Calculations on monoclinic Ti₂Ta₂Si₃Ge (Pm) with DFT-PBEsol yield a ⟨d⟩ from the Ta site to its 12 NNs of 2.816 Å. Calculations on monoclinic Zn₄TaSrSb₄ (P2/m) with DFT-PBEsol yield a ⟨d⟩ from the Ta site to its 12 NNs of 3.314 Å. With DFT-PBE, we obtain for monoclinic Ni₂TaTiSi₄ (P2/m) a ⟨d⟩ from the Ta site to its 12 NNs of 2.762 Å.